Calculated properties

Formula & Space group & Theory & Atomic volume [Å3/atom] \\
\hline
hexagonal As1 B1 Ga1 N1 & P-6m2 & optB88-vdW & 17 \\